Calculated properties

When the (110) surface plane of Co-Pt-Ni compound CoPt5Ni4 (P4/mmm, No. 123) (slab thickness = 3.8 Å) is calculated with EAM (force field), the surface energy γ is 2.59 J/m^2.
We ran r2SCAN+SOC on the (010) surface plane of lanthanum aluminum silicide (La3Al3Si) (Imm2, No. 44) (slab thickness = 8.8 Å) (remark: doubtful: it includes the strain energy of another functional's geometry) and found that its surface energy γ is 1.19 J/m^2.
When the (001) surface plane of CdZrF6 (cadmium hexafluorozirconate) (Fm-3m, No. 225) (slab thickness = 4.2 Å) is calculated with r2SCAN+rVV10, the surface energy γ is 0.42 J/m^2.
When the (110) surface plane of Co-Pt-Cu compound Co2Pt3Cu (P4/mmm, No. 123) (slab thickness = 7.6 Å) is calculated with EAM (force field), the surface energy γ is 2.53 J/m^2.
We ran DFT-PBEsol on the (110) surface plane of Mo-Pd compound Mo2Pd3 (I4/mmm, No. 139) (slab thickness = 3.8 Å) and found that its surface energy γ is 2.37 J/m^2.
We ran DFT (LDA) on the (010) surface plane of ZnTiO3 (zinc metatitanate) (P-1, No. 2) (slab thickness = 9.7 Å) and found that its surface energy γ is 0.70 J/m^2.
We ran DFT-HSE06 on the (010) surface plane of Hf-Ga compound Hf5Ga (Cmmm, No. 65) (slab thickness = 13.1 Å) (remark: doubtful: it includes the strain energy of another functional's geometry) and found that its surface energy γ is 2.06 J/m^2.
We ran DFT-HSE06 on the (110) surface plane of Au-Zn compound Au5Zn2 (C2/c, No. 15) (slab thickness = 9.1 Å) (remark: doubtful: it includes the strain energy of another functional's geometry) and found that its surface energy γ is 0.91 J/m^2.
When the (11-20) surface of BaPdAg2 (R-3m) (9.3 Å film) is calculated with DFT-r2SCAN, the surface energy γ is 0.80 J/m^2.
When the (100) surface plane of barium iridium oxide (Ba2IrO3) (Immm, No. 71) (slab thickness = 7.7 Å) is calculated with SevenNet-0 (machine-learned potential), the surface energy γ is 0.57 J/m^2.
When the (110) surface plane of calcium gallium nitride (Ca4Ga2N) (I41/amd, No. 141) (slab thickness = 8.4 Å) is calculated with DFT-HSE06 (remark: doubtful: it includes the strain energy of another functional's geometry), the surface energy γ is 0.87 J/m^2.
We ran DFT-HSE06 on the (110) surface plane of Co-Pt-Ni compound CoPtNi3 (I4mm, No. 107) (slab thickness = 3.6 Å) (remark: doubtful: it includes the strain energy of another functional's geometry) and found that its surface energy γ is 1.69 J/m^2.
We ran MS0 on the (10-10) surface of Ti3MoAl2 (P-3m1) (15.4 Å film) (remark: doubtful: it includes the strain energy of another functional's geometry) and found that its surface energy γ is 2.40 J/m^2.
We ran PET-OMat-S (machine-learned potential) on the (110) surface plane of rhodium zinc boride (Rh2ZnB) (Cmcm, No. 63) (slab thickness = 5.6 Å) and found that its surface energy γ is 1.83 J/m^2.
We ran DFT-HSE06 on the (110) surface plane of rock salt lead polonide (slab thickness = 13.9 Å) (remark: doubtful: it includes the strain energy of another functional's geometry) and found that its surface energy γ is 0.23 J/m^2.
When the (10-10) surface plane of strontium gold silicide (SrAu6Si) (R-3m, No. 166) (slab thickness = 3.9 Å) is calculated with r2SCAN+rVV10 (remark: doubtful: it includes the strain energy of another functional's geometry), the surface energy γ is 0.95 J/m^2.
We ran DFT-r2SCAN on the (100) surface plane of Sr-Ga compound Sr3Ga4 (Immm, No. 71) (slab thickness = 10.7 Å) and found that its surface energy γ is 0.85 J/m^2.
When the (101) surface of V4MoIr5 (P4/mmm) (8.1 Å film) is calculated with PET-OMat-S (machine-learned potential), the surface energy γ is 2.71 J/m^2.
When the (11-20) surface plane of strontium nickel fluoride (SrNiF6) (R-3m, No. 166) (slab thickness = 3.6 Å) is calculated with HISS (remark: doubtful: it includes the strain energy of another functional's geometry), the surface energy γ is 0.24 J/m^2.
When the (11-20) surface plane of barium rhodium bismuth oxide (BaRhBiO6) (P312, No. 149) (slab thickness = 10.8 Å) is calculated with DFT-r2SCAN (remark: doubtful: it includes the strain energy of another functional's geometry), the surface energy γ is 0.70 J/m^2.
When the (110) surface plane of Mg-Zr-Ir compound MgZr2Ir3 (P4/mmm, No. 123) (slab thickness = 9.3 Å) is calculated with DFT (LDA) (remark: doubtful: it includes the strain energy of another functional's geometry), the surface energy γ is 1.96 J/m^2.
When the (11-20) surface of TaNiSi (R-3m) (5.8 Å film) is calculated with HSE12s (remark: doubtful: it includes the strain energy of another functional's geometry), the surface energy γ is 2.29 J/m^2.
We ran DFT-PBEsol on the (100) surface of Sr3Al2SnGe (Imm2) (10.8 Å film) and found that its surface energy γ is 0.93 J/m^2.
We ran DFT (LDA) on the (10-10) surface of YSc2S3 (P-3m1) (12.9 Å film) (remark: doubtful: it includes the strain energy of another functional's geometry) and found that its surface energy γ is 1.53 J/m^2.
We ran DFT-r2SCAN on the (001) surface plane of Ga4SiO8 (C2/m, No. 12) (slab thickness = 22.6 Å) and found that its surface energy γ is 1.62 J/m^2.
When the (10-10) surface of rhombohedral BaBiO3 (R-3) (3.6 Å film) is calculated with DFT-r2SCAN, the surface energy γ is 0.71 J/m^2.
We ran HISS on the (110) surface of Ti5Te4 (I4/m) (21.4 Å film) (remark: doubtful: it includes the strain energy of another functional's geometry) and found that its surface energy γ is 0.38 J/m^2.
When the (010) surface plane of Y-Co-Sn compound Y3Co2Sn3 (C2/m, No. 12) (slab thickness = 6.5 Å) is calculated with DFT-PBEsol, the surface energy γ is 1.57 J/m^2.
We ran DFT-HSE06 on the (001) surface of CaNi4Sn6 (I-42m) (4.7 Å film) (remark: doubtful: it includes the strain energy of another functional's geometry) and found that its surface energy γ is 0.86 J/m^2.
When the (001) surface plane of cesium protactinium fluoride (Cs2PaF7) (C2/c, No. 15) (slab thickness = 13.9 Å) is calculated with HISS (remark: doubtful: it includes the strain energy of another functional's geometry), the surface energy γ is 0.14 J/m^2.
When the (100) surface plane of CuIn2AsTe2 (I-4m2, No. 119) (slab thickness = 4.4 Å) is calculated with GAM (remark: doubtful: it includes the strain energy of another functional's geometry), the surface energy γ is 0.22 J/m^2.
We ran PET-OMat-S (machine-learned potential) on the (110) surface of SrAu2Ge2 (P4/nmm) (6.7 Å film) and found that its surface energy γ is 0.67 J/m^2.